At the SCAN level, Li6Nb7O14 (P63/m) shows a density of 5.68 g/cm³ and a states at Fermi level of 0.09 per eV per atom.

According to r²SCAN+rVV10, monoclinic As2S2Se (P2_1/c) has a density of 4.04 g/cm³, an energy above competing phases of 20 meV/atom and a cohesive energy of 3.15 eV/atom.

According to r²SCAN+rVV10, monoclinic FGeLiO2 (Pm) has a density of 4.95 g/cm³ and a cohesive energy of 4.83 eV/atom.

According to r²SCAN+U, BeCo2Al6O12 (R-3m) has a density of 4.19 g/cm³ and an energy above competing phases of 28 meV/atom.